With HISS, we obtain for gallium on the nitrogen site in wurtzite GaN (net spin moment: 0 μB for charge +4, 1 μB for charge +3) (remark: one charge is never the lowest (negative U); an unsure charge correction) a ΔQ in the one-dimensional configuration coordinate diagram (+4/+3) of 2.49 amu^½ Å and a maximum atomic displacement between charge states +4 and +3 of 0.17 Å.